[transition-state theory on rev-vdW-DF2//r2SCAN+rVV10] bare W(110), reaction Hf(OiPr)4 → C12H27HfO4* + H* (by C-H scission; Hf(OiPr)4 = tetraisopropoxohafnium) at a full inhibitor layer of aniline (bound by aniline → C6H6N* + ½ H2; 2.0 per nm²), 1.48 nm² cell, gas at 10 Pa (remark: not checked against measurements; assumes that the H is carried off; no path to this product was searched; with estimated vibrations): log₁₀ of the net reaction rate per surface site (s⁻¹) at 150 °C, side reactions ignored = -3.6, log₁₀ of the net reaction rate per surface site (s⁻¹) at 250 °C, side reactions ignored = -3.3, log₁₀ of the net reaction rate per surface site (s⁻¹) at 350 °C, side reactions ignored = -3.7
[transition-state theory on r2SCAN+rVV10] methylated amorphous SiO2 as a model for SiOCH, with 2.8 Si–CH3 nm⁻² and 1.4 OH nm⁻², reaction O-H* + Ru(EtCp)2 → O-Ru(EtCp)* + EtCpH (Ru(EtCp)2 = bis(ethylcyclopentadienyl)ruthenium) at a full inhibitor layer of methanesulfonic acid (bound by MeSO3H + OH* → CH3SO3* + H2O; 0.7 per nm²), 1.45 nm² cell, gas at 10 Pa (remark: not checked against measurements; one patch of a glass that a learned potential made; the slab may have a lower form; with estimated vibrations): log₁₀ of the net reaction rate per surface site (s⁻¹) at 150 °C, side reactions ignored = -23.7, log₁₀ of the net reaction rate per surface site (s⁻¹) at 250 °C, side reactions ignored = -18.5, log₁₀ of the net reaction rate per surface site (s⁻¹) at 350 °C, side reactions ignored = -15.3
[transition-state theory on ωB97M-V//r2SCAN+rVV10] a-HfO2 (6.7 OH/nm²), reaction Si(nPr)(OMe)3 → Si(nPr)(OMe)2* + OMe* (with further changes of bonds; Si(nPr)(OMe)3 = trimethoxy(propyl)silane), 1.19 nm² cell, gas at 10 Pa (remark: r2SCAN+rVV10 missed its lab check on sticking probabilities; a lower path may exist; one patch of a glass that a learned potential made; other bonds change too; the product can fall back, so it assumes a further step that takes 1 s; with estimated vibrations): log₁₀ of the net reaction rate per surface site (s⁻¹) at 150 °C, side reactions ignored = -0.4, log₁₀ of the net reaction rate per surface site (s⁻¹) at 250 °C, side reactions ignored = -0.4, log₁₀ of the net reaction rate per surface site (s⁻¹) at 350 °C, side reactions ignored = -3.3, log₁₀ of the net reaction rate per surface site (s⁻¹) at 450 °C, side reactions ignored = -5.5
[transition-state theory on optB88-vdW//r2SCAN+rVV10] Mo (110), bare, reaction Ru(tmm)(CO)3 → Ru(tmm)(CO)3* (between the inhibitors; Ru(tmm)(CO)3 = tricarbonyl(trimethylenemethane)ruthenium) at a full inhibitor layer of bis(dimethylamino)dimethylsilane (bound by SiMe2(NMe2)2 → SiC6H17N2* + ½ H2; 2.0 per nm²), 1.54 nm² cell, gas at 10 Pa (remark: not checked against measurements; from a constrained structure, not a true saddle; the inhibitors move aside, over an unknown barrier; the top may be a constrained point on the way into the layer; with estimated vibrations): log₁₀ of the net reaction rate per surface site (s⁻¹) at 150 °C, side reactions ignored = 3.9, log₁₀ of the net reaction rate per surface site (s⁻¹) at 250 °C, side reactions ignored = 2.9, log₁₀ of the net reaction rate per surface site (s⁻¹) at 350 °C, side reactions ignored = 2.1
[transition-state theory on r2SCAN+rVV10] Ru (0001), bare, reaction Ru(chd)(CO)3 → C9H7O3Ru* + H* (by C-H scission; Ru(chd)(CO)3 = tricarbonyl(1,3-cyclohexadiene)ruthenium) at a full inhibitor layer of 3-hexyne (bound by hexyne → C6H9* + ½ H2; 3.2 per nm²), 1.57 nm² cell, gas at 10 Pa (remark: not checked against measurements; a product has no bond to the surface, and might desorb; an unconfirmed saddle; assumes that the H is carried off; the inhibitors move aside, over an unknown barrier; with estimated vibrations): log₁₀ of the net reaction rate per surface site (s⁻¹) at 150 °C, side reactions ignored = -20.3, log₁₀ of the net reaction rate per surface site (s⁻¹) at 250 °C, side reactions ignored = -17.2, log₁₀ of the net reaction rate per surface site (s⁻¹) at 350 °C, side reactions ignored = -15.0
[transition-state theory on r2SCAN+rVV10] a-Si3N4 with an areal density of 4.3 per nm² for NH2 and 4.3 per nm² for NH, reaction [CHO2]* + Ru(EtCp)2 → EtCp* + [CHO2]Ru(EtCp) (Ru(EtCp)2 = bis(ethylcyclopentadienyl)ruthenium) at a full inhibitor layer of HCOOH (bound by HCOOH + NH2* → CHO2* + NH3; 4.3 per nm²), less one molecule per cell,, 1.16 nm² cell, gas at 10 Pa (remark: not checked against measurements; a higher saddle may lie on the way; crowded by its periodic images; from a constrained structure, not a true saddle; its edge-sharing tetrahedra may be unusually reactive; one patch of a glass that a learned potential made; the slab has a lower form; with estimated vibrations): log₁₀ of the net reaction rate per surface site (s⁻¹) at 150 °C, side reactions ignored = -39.9, log₁₀ of the net reaction rate per surface site (s⁻¹) at 250 °C, side reactions ignored = -32.6, log₁₀ of the net reaction rate per surface site (s⁻¹) at 350 °C, side reactions ignored = -27.6
[transition-state theory on optB88-vdW//r2SCAN+rVV10] clean TiN(100), reaction PhCOOH → C7H5O2* + H* (by O-H scission, with the H going to the surface's N; PhCOOH = benzoic acid), 1.16 nm² cell, gas at 10 Pa (remark: r2SCAN+rVV10 missed its lab check on sticking probabilities; a structure isn't fully relaxed; the path was followed in a higher electronic state; the product can fall back, so it assumes a further step that takes 1 s): log₁₀ of the net reaction rate per surface site (s⁻¹) at 150 °C, side reactions ignored = 4.1, log₁₀ of the net reaction rate per surface site (s⁻¹) at 250 °C, side reactions ignored = 3.5, log₁₀ of the net reaction rate per surface site (s⁻¹) at 350 °C, side reactions ignored = 1.7, log₁₀ of the net reaction rate per surface site (s⁻¹) at 450 °C, side reactions ignored = -0.5
[transition-state theory on rev-vdW-DF2//r2SCAN+rVV10] a-Al2O3 (7.2 OH/nm²), reaction O-[C3H9Si]* + MoCl5 → O-MoCl4* + [C3H9Si]Cl at a full inhibitor layer of (dimethylamino)trimethylsilane (bound by SiMe3(NMe2) + H* → SiC3H9* + C2H7N; 2.7 per nm²), 1.11 nm² cell, gas at 10 Pa (remark: not checked against measurements; one patch of a glass that a learned potential made; the slab has a lower form; with estimated vibrations): log₁₀ of the net reaction rate per surface site (s⁻¹) at 250 °C, side reactions ignored = -10.9, log₁₀ of the net reaction rate per surface site (s⁻¹) at 400 °C, side reactions ignored = -8.8, log₁₀ of the net reaction rate per surface site (s⁻¹) at 550 °C, side reactions ignored = -7.5